Calculations on an O atom (bonded to 3 Ga at 1.84 to 1.98 Å) in amorphous Ga-Zn oxide (Ga:Zn = 5:1) (defect-free, quenched sample 5) with r2SCAN (remark: such values missed their lab check; a learned potential made the glass; the sign means little, as η is near 1) yield a quadrupole coupling C_Q of ¹⁷O of 4.49 MHz and a field-gradient asymmetry η of 0.90.

Calculations on a Pd atom occupying a B lattice site in cubic BAs (F-43m, no. 216) with HSE06 yield a distance from the Pd atom to its nearest neighbour, As (charge 0) of 2.29 Å, a displacement of the Pd atom from the lattice site (charge 0) of 0.21 Å, a distance from the Pd atom to its nearest neighbour, As (charge -1) of 2.27 Å and a displacement of the Pd atom from the lattice site (charge -1) of 0.12 Å.

Calculations on the aqueous cleavage of the Si-O bond of Si(NH2)(OH)2-OSiH3 (a cluster model of silicon oxynitride) by water (helped by H3PO4) (3 further explicit waters, etchant at 1 mol/L, associative path) with ωB97M-V/SMD//B3LYP-D4 (remark: this method missed its lab check; the change with temperature is unreliable; probably overstates the barrier, as another protonated group would leave first; rough, as its top isn't a saddle) yield a Gibbs energy barrier at 80 °C (largest rise from the reactants or any minimum reached first, even off the path) of 55.7 kJ/mol, a log10 of the Eyring rate per bond in s⁻¹ (80 °C, 1 mol/L of etchant) of 4.6, a Gibbs energy barrier at 160 °C (largest rise from the reactants or any minimum reached first, even off the path) of 60.4 kJ/mol and a log10 of the Eyring rate per bond in s⁻¹ (160 °C, 1 mol/L of etchant) of 5.7.

Calculations on the gas-phase proton-transfer reaction W(NH2)3Br2 + NH3 → W(NH2)4Br + HBr with transition-state theory with Eckart tunneling on ωB97M-V//ωB97X-D3(BJ) (remark: this method missed its lab check on rates; strong spin-orbit coupling is left out) yield a log10 of the rate constant in cm³ molecule⁻¹ s⁻¹ (100 °C, high-pressure limit) of -19.3, a log10 of the rate constant in cm³ molecule⁻¹ s⁻¹ (200 °C, high-pressure limit) of -17.9, a log10 of the rate constant in cm³ molecule⁻¹ s⁻¹ (300 °C, high-pressure limit) of -17.0 and a log10 of the rate constant in cm³ molecule⁻¹ s⁻¹ (400 °C, high-pressure limit) of -16.4.

Calculations on the complex formed by a vanadium atom occupying a Si lattice site and a B atom occupying a C lattice site in 4H-SiC (charge-state-specific ground-state geometry) with DD-r2SCAN (remark: not checked against measurements) yield a transition level above valence band (0/-1) of 2.22 eV, a pressure coefficient of the transition level's height above the valence band (0/-1) of 15 meV/GPa and a pressure coefficient of the transition level's depth below the conduction band (0/-1) of -12 meV/GPa.

With one-shot HSE06 on r2SCAN+rVV10 orbitals and geometries, we obtain for an unsupported 4-cation-layer slab model of the rutile (P42/mnm) GeO2 (110) surface (2×1 cell, 1 × (3 O replaced by 2 N) on each face per 36 Å² cell) (remark: not checked against measurements; the k-mesh can miss a band edge) an ionisation energy (mean of both faces) of 7.64 eV, an electron affinity (mean of both faces) of 5.59 eV and a theoretical band gap (counting any surface states) of 2.06 eV.

Calculations on a substitutional Ge at the Ga dangling-bond site (three N neighbours) near the interface between Si3N4 and the polar faces of Al0.25Ga0.75N (within Al0.25Ga0.75N at 0.6 Å from interface 1, formed by Si3N4 and the metal-polar (0001) surface of Al0.25Ga0.75N) with HSE06 (remark: one site in one model) yield a net spin moment (charge state +1) of 1 μB, a length of the Ge atom's shortest bond, to N (charge state +1) of 1.892 Å, an intrinsic atomic orbital (IAO) charge of the Ge atom (charge state +1) of 0.95 e and a largest Hirshfeld spin of one atom, on Ge (charge state +1) of 0.50 μB.

Calculations on RhCl3 adsorbed on Al/Rh-terminated RhAl(110) precovered with 4.9 C2H5 per nm² (1.01 nm² cell) with rev-vdW-DF2 yield a net Bader charge on the adsorbate of -1.55 e, a work function change on adsorption of 0.92 eV and a highest harmonic wavenumber of the adsorbate of 348 cm-1.